- MnLiKCl6(11-20) surface in P312, 12.5 Å film: hybrid DFT (HSE06) (remark: doubtful: the cell's symmetry or starting geometry may have kept it from a lower structure) maximum site-projected spin moment 3.242 μ_B
- TiZrPb2O6 in Cm, H_O (next to 2 Zr), 1 in 18: DFT-PBEsol maximum site-projected spin moment 0.204 μ_B
- AlFeLa2O6(100) surface in I4/m, 5.4 Å film: DFT-PBEsol (remark: not the ground state; doubtful: the result may have an error that comes from the set-up or the analysis) maximum site-projected spin moment 3.638 μ_B
- Ga4NiCo2Ir(11-20) surface in R-3m, 10.3 Å film: hybrid DFT (HSE06) maximum site-projected spin moment 1.868 μ_B
- Pt2GdSi2 in P4/nmm, Co_Pt (5-fold site), 12.5% Co: HISS maximum site-projected spin moment 7.149 μ_B
- CsVSe2 in C2/c, (001) surface, 8.0 Å film: r2SCAN+rVV10 maximum site-projected spin moment 1.944 μ_B
- FeRuTiGe(110) surface in F-43m, 6.2 Å film: DFT (r2SCAN) (remark: doubtful) maximum site-projected spin moment 2.476 μ_B
- Mn3FeSn2F12 in C2: DFT-PBEsol maximum site-projected spin moment 4.326 μ_B